First-principles data

VPdAu$_6$ [P4/mmm] by r²SCAN → atomic volume 17.0 Å³/atom
Cs4PoO4 [P-1] by r²SCAN+rVV10 → distance between the nearest polonium and oxygen atoms 2.02 Å, distance between the nearest cesium and oxygen atoms 2.92 Å
Zn$_5$Ga$_2$ [Ibam] by r²SCAN → Im ε$_{inter}$ at ħω = 0.5 eV 159, Im ε$_{inter}$ at ħω = 0.75 eV 126, Im ε$_{inter}$ at ħω = 1 eV 89, Im ε$_{inter}$ at ħω = 1.25 eV 69, Im ε$_{inter}$ at ħω = 1.5 eV 50, Im ε$_{inter}$ at ħω = 2 eV 26
ZrTaFeRu [P4mm] by r²SCAN → worst-axis ρ$_{0λ}$ 14.6 ×10⁻¹⁶ Ω m², current spin polarization 34 %
ScPdGe [P$\bar{6}$2m] by r²SCAN → reflectance at 450 nm 45 %, reflectance at 550 nm 45 %, reflectance at 633 nm 49 %, reflectance at 650 nm 48 %
MgZn3W4O16 [P2] by r²SCAN → second-order elastic constant C$_{46}$ -20.3 GPa
Sr$_3$TiV$_2$O$_9$ [C2] by r²SCAN+U shifted to the HSE06 gap → n(589 nm) at 15° from the a axis 2.48, refractive index at 589 nm for light polarized along b 2.55, refractive index at 589 nm at 16° to the c axis 2.59
CaFeSnF$_6$ [P4$_2$nm] by r²SCAN+U → atomic volume 15.7 Å³/atom